Compound; Space group; System; Theory; Remark; Result
GeZrSi2O8; I-4m2; on the lattice of HfZrSi2O8; GGA-PBEsol; -; calculated smallest direct gap 1.150 eV
GeSb2SeTe3; -; 2D sheet, +1% biaxial strain in its plane; GGA-PBEsol; doubtful; ionization potential 4.7 eV
MgCd2ZnS4; P3m1; P3m1 order with 30% unlike pairs; WC; doubtful: it includes the strain energy of another functional's geometry; formation energy -0.9 eV/atom
Sn3SiO8; P2; -; GGA-PBEsol; -; "density 6.551 g/cm³; mean distance to the nearest neighbour 1.901 Å; lattice constant a 4.586 Å; lattice constant b 5.592 Å; lattice constant c 5.065 Å; β of the conventional cell 91.87 °"
Ba2PbO4; Pbam; -; GGA-PBEsol; -; electron effective mass 0.42 m_e
ferroelectric orthorhombic zirconium oxide; -; -1.2% uniaxial strain along [001]; GGA-PBEsol; -; "longest distance from O to its first shell of neighbours 2.245 Å; mean transverse strain 0.282 %"
Ba2SrIrO6; Fm-3m; -; AM05; "not the ground state; doubtful: it includes the strain energy of another functional's geometry"; formation energy -2.0 eV/atom
Cs2Pb2Cl3I3; P-4m2; -; PBE+D3(BJ); -; lowest optical phonon at the zone centre (negative if imaginary) -63.80 cm⁻¹
barium iron tantalate; P4/mmm; at 9 GPa; GGA-PBEsol; -; change in volume -5.860 %
lithium hexachloroniobate; R-3; -0.8% uniaxial strain along [0001]; GGA-PBEsol; -; mean transverse strain 0.240 %
WMo; Cmmm; -3.6% biaxial strain in the (001) plane; MACE-MPA-0 (machine-learned potential); -; volume 15 Å³/atom
NaCuCl2; Amm2; -; PET-OMAD-S (machine-learned potential); without LO-TO splitting; highest zone-center phonon 259 cm-1